First-principles data

With HSE06 hybrid DFT, we obtain for a nearest-neighbor Li_Ga–Zn_Ga pair in wurtzite GaN (No. 186) (charge -1, spin 1, about Cs symmetry, nucleus: Ga with 4 N at 1.92 to 1.95 Å, 1.95 Å from the atom with the most spin) (remark: the isotropic part lacks core polarization) an isotropic hf interaction constant a of ⁶⁹Ga of -48.2 MHz and a b(⁶⁹Ga) (axial hf term, A∥ = a + 2b) of 1.25 MHz.
With DD-PBE0 on HSE06 geometries, we obtain for Hf on Ga's site in zinc-blende GaAs (F-43m) (charge 0, spin 1/2, about D2 symmetry, nucleus: Ga with 4 As at 2.44 to 2.46 Å, 4.06 Å from the atom with the most spin, mean of 4 alike) (remark: the isotropic part lacks core polarization) an isotropic hf interaction constant a of ⁶⁹Ga of 20.1 MHz and a b(⁶⁹Ga) (axial hf term, A∥ = a + 2b) of 0.33 MHz.
Calculations on Ga on Ge's site next to a vacancy of Ge in diamond-cubic Ge (Fd-3m) (at the measured lattice, charge 0, spin 1/2, about Cs symmetry, nucleus: Ga with 3 Ge at 2.42 to 2.43 Å, part of the defect, 3.98 Å from the atom with the most spin) with r²SCAN on HSE06 geometries (remark: sensitive to the k-mesh; the isotropic part lacks core polarization; in a test radical the isotropic part was over 25% off the all-electron value) yield an isotropic hf interaction constant a of ⁶⁹Ga of 11.7 MHz and a b(⁶⁹Ga) (axial hf term, A∥ = a + 2b) of 0.78 MHz.
With PBEsol on HSE06 geometries, we obtain for Te_O in beta-Ga2O3 (charge +1, spin 1/2, on the O site with 3 Ga at a mean 1.91 Å, about Cs symmetry, nucleus: Ga with 3 O at 1.82 to 1.83 Å and 1 Te at 2.51 Å, 2.51 Å from the atom with the most spin) (remark: this charge is never the stable one; the isotropic part lacks core polarization) an isotropic hf interaction constant a of ⁶⁹Ga of -24.1 MHz and a b(⁶⁹Ga) (axial hf term, A∥ = a + 2b) of -0.45 MHz.
With HSE06 hybrid DFT, we obtain for Ga on Al's site next to Ti on Al's site in wurtzite AlN (P63mc) (charge 0, spin 1/2, about C1 symmetry, nucleus: Ga with 4 N at 1.93 to 1.96 Å, part of the defect, 3.19 Å from the atom with the most spin) (remark: the isotropic part lacks core polarization) an isotropic hf interaction constant a of ⁶⁹Ga of 55.9 MHz and a b(⁶⁹Ga) (axial hf term, A∥ = a + 2b) of 3.06 MHz.
With PBEsol on HSE06 geometries, we obtain for Zn on Ga's site next to Zn on Ga's site in zinc-blende GaP (F-43m) (charge -1, spin 1/2, about C2v symmetry, nucleus: Ga with 4 P at 2.32 to 2.37 Å, 2.32 Å from the atom with the most spin, mean of 2 alike) (remark: probably depends on the cell's size; the isotropic part lacks core polarization) an isotropic hf interaction constant a of ⁶⁹Ga of -19.7 MHz and a b(⁶⁹Ga) (axial hf term, A∥ = a + 2b) of -0.71 MHz.
Calculations on Ga on Al's site next to Zn on Al's site in alpha-Al2O3 (R-3c) (charge 0, spin 1/2, about C1 symmetry, nucleus: Ga with 6 O at 1.89 to 2.09 Å, part of the defect, 4.26 Å from the atom with the most spin) with r²SCAN on HSE06 geometries (remark: HSE06, which gave the structure, may spread the hole too far; the isotropic part lacks core polarization; in a test radical the isotropic part was over 25% off the all-electron value) yield an isotropic hf interaction constant a of ⁶⁹Ga of -16.3 MHz and a b(⁶⁹Ga) (axial hf term, A∥ = a + 2b) of 0.24 MHz.
Calculations on Re_Ga in InGaZnO4 (No. 10) (Ga and Zn ordered in rows, charge +1, spin 3/2, about C1 symmetry, nucleus: Ga with 5 O at 1.85 to 2.21 Å, 3.5 Å from the atom with the most spin) with PBEsol on HSE06 geometries (remark: the isotropic part lacks core polarization) yield an isotropic hf interaction constant a of ⁶⁹Ga of 115 MHz and a b(⁶⁹Ga) (axial hf term, A∥ = a + 2b) of 2.36 MHz.